bare Mo(110) surface relative to amorphous SiO2 with 4.1 OH nm⁻², initial uptake of MoCl5 after the inhibitor C6H6 (100 Pa; a full layer wherever it stays), gas-phase precursor at a pressure of 10 Pa by transition-state theory on r²SCAN+rVV10 (no better than guessing on published processes) (remark: this method missed its lab check on sticking probabilities; first steps on ideal surfaces, not a film's selectivity; one patch of a glass that a learned potential made; the slab has a lower form; this approach missed its lab check on selectivity; uptake on Mo(110) may be too high; uptake on SiO2 may be too low) -> log10(R_Mo(110)/R_SiO2) for uptake at 250 °C 1.0, log10(R_Mo(110)/R_SiO2) for uptake at 400 °C 1.8, log10(R_Mo(110)/R_SiO2) for uptake at 550 °C 2.2